When the NV⁻ center in 3C-SiC with Sn at a side site and Ge at a back site under (+0.9, +2, −1.6)% strain is calculated with r²SCAN hyperfine tensor, the ¹³C hyperfine dipole–dipole term b at the C1 position is 20.4 MHz.
When VV⁰ in 3C-SiC with back Sn at (−0.2, −0.2, −0.2)% strain is calculated with r²SCAN hyperfine tensor, the ¹³C hyperfine dipole–dipole term b at the C1 position is 20.7 MHz.